Computed values

compound, symmetry, case, functional, remark, heat of formation [eV/atom]
LiS, "P6₃/mmc, no. 194", -, PET-OMat-S (machine-learned potential), -, -0.95
Mg₃S₂Se, "Cm, no. 8", -, TM, -, -1.39
TaVCN, R-3m, -, r2SCAN, -, -0.88
Co₃Ni₂, "P4/mmm, no. 123", -, vdW-DF-cx, doubtful: it includes the strain energy of another functional's geometry, 0.01
HfPd₂Ti₂Zr, "I4/mmm, no. 139", "I4/mmm ordering, 100% unlike pairs", BEEF-vdW, doubtful: it includes the strain energy of another functional's geometry, -0.43
FeO₆Pb₂Sn, "R-3, no. 148", "R-3 ordering, 0% unlike pairs", r2SCAN, doubtful: it includes the strain energy of another functional's geometry, -1.45
Ni5PtSi3, Amm2, -, OFR2, doubtful: it includes the strain energy of another functional's geometry, -0.52
FeIn2, Fddd, -, r2SCAN, not the ground state; doubtful: it includes the strain energy of another functional's geometry, 0.34
Pt2Mo-type Ni₂V, -, -, r2SCAN, -, -0.23
Au₃EuGa, "I4mm, no. 107", -, MACE-MPA-0 (machine-learned potential), doubtful: it relaxed to a cell whose proportions differ from the given one's by over 8%, -0.56
W2Ru3Ni, Cm, -, HSE06, -, 0.21
AlNi₄Si₃Y₂, "P-4m2, no. 115", -, SCAN, doubtful: it includes the strain energy of another functional's geometry, -0.87